parallel bilayer of GaSe-type AlS on GaS sliding from AbbA BccB to AbbA CaaC stacking, stacking notation starts at the bottom, capitals mark anions, common in-plane lattice imposed on the layers
functional: r2SCAN+rVV10
remark: not checked against measurements
sliding barrier (out of AbbA CaaC stacking): 12.21 meV per unit cell
sliding barrier per area (out of AbbA CaaC stacking): 1.108 meV/Å²
sliding barrier (out of AbbA BccB stacking): 12.17 meV per unit cell

Al2Se3 bilayer (α-In2Se3 type) with the upper layer fourfold side down on the lower layer fourfold side up, sliding from AcBbA BcCaB to AcBbA CaAbC, atomic planes listed from the bottom, A/B/C for anions and a/b/c for cations
functional: rev-vdW-DF2
remark: not checked against measurements; sensitive to the choice of valence shells; a change to the β form may be easier than sliding
sliding barrier: 14.13 meV per unit cell
sliding barrier per area: 1.151 meV/Å²